Computed values

transition-state theory on optB88-vdW//r2SCAN+rVV10 run on aminated m-HfO2(001) slab carrying bridge-bonded NH2 (3.8 nm⁻²) and bridge-bonded OH (3.8 nm⁻²), Mo(CO)6 adsorbed, 1.06 nm² cell (remark: not checked against measurements; the slab has a lower form) finished: activation energy for molecular desorption from the Arrhenius equation at 250 °C = 0.55 eV, log10[k_des,mol (s⁻¹)] at 150 °C = 10.3, log10[k_des,mol (s⁻¹)] at 250 °C = 11.6, log10[k_des,mol (s⁻¹)] at 350 °C = 12.5, log10[k_des,mol (s⁻¹)] at 450 °C = 13.0
transition-state theory on optB88-vdW//r2SCAN+rVV10 run on bare TiN(100), reaction MoO2Cl2 → MoO2Cl* + Cl* at a full inhibitor layer of 1,3-diisopropylimidazol-2-ylidene (bound by IiPr → C9H15N2* + ½ H2; 1.7 per nm²), 1.78 nm² cell, gas at 10 Pa (remark: not checked against measurements; from a constrained structure, not a true saddle; its electronic state is in doubt; the product can fall back, so it assumes a further step that takes 1 s; with estimated vibrations) finished: common logarithm of the net per-site reaction rate in s⁻¹ at 250 °C, competition from other reactions ignored = -3.6, common logarithm of the net per-site reaction rate in s⁻¹ at 400 °C, competition from other reactions ignored = -2.6, common logarithm of the net per-site reaction rate in s⁻¹ at 550 °C, competition from other reactions ignored = -1.9